DFT results

Within r²SCAN+rVV10, TlGaS3 (Cmc21) is found to have an enthalpy of formation of -0.5 eV/atom.

LaNi₂RuB₂ (Cmmm, no. 65) was studied in r2SCAN, where its enthalpy of formation equals -0.4 eV/atom.

Within HSE06+D3, PdSBr2 (P-1) is found to have an enthalpy of formation of -0.3 eV/atom.

Within r2SCAN, LiTi₃N₄ (R-3m, no. 166) is found to have an enthalpy of formation of -1.7 eV/atom.

RaAc2Te3S3 (C2/m) was studied in r²SCAN+rVV10, where its enthalpy of formation equals -1.9 eV/atom.

Lu(NO2)Cl2 (P-1) was studied in rev-vdW-DF2, where its enthalpy of formation equals -1.6 eV/atom.

Within r2SCAN, TiP2 (Pnma) is found to have an enthalpy of formation of -0.9 eV/atom.

Na₂Au (I4/mmm, no. 139) was studied in PBE, where its enthalpy of formation equals -0.2 eV/atom.

Ti₂CH₂ (P-3m1, no. 164) was studied in r2SCAN, where its enthalpy of formation equals -0.8 eV/atom.

Within PBEsol, TlInTe (P-3m1) is found to have an enthalpy of formation of -0.2 eV/atom.

CsPdTe₂ (Cmce, no. 64) was studied in r²SCAN+rVV10, where its enthalpy of formation equals -0.7 eV/atom.

Within r²SCAN+D4, AgNO₃·H₂O (C2, no. 5) is found to have an enthalpy of formation of -0.6 eV/atom.

Zr3Cu4Si4 (Immm) was studied in r2SCAN, where its enthalpy of formation equals -0.6 eV/atom.

Within r2SCAN, Co₂ZrIn (Fm-3m, no. 225) is found to have an enthalpy of formation of -0.3 eV/atom.

CsLiBaH₄ (I4mm, no. 107) was studied in r2SCAN, where its enthalpy of formation equals -0.5 eV/atom.

Within r²SCAN+rVV10, Li₅Al₇H₄ (R-3m, no. 166) is found to have an enthalpy of formation of -0.2 eV/atom.